Simulation summary

hydroxylated (101) face of α-cristobalite SiO₂ with 4.9 OH nm⁻² present as single silanols, band of the O-H stretch of hydrogen-bonded OH bonded to Si (one mode per cell) at the reacting site before the step O-Ru(C5H5)* + H2O + H2O → O-Ru(OH)* + CpH + H2O (earlier: RuCp2 binds at O-H and loses Cp as CpH), A_cell = 1.6 nm² by r2SCAN+rVV10 (remark: not checked against measurements) -> IR intensity per cell from the dynamic dipole normal to the surface 19 km/mol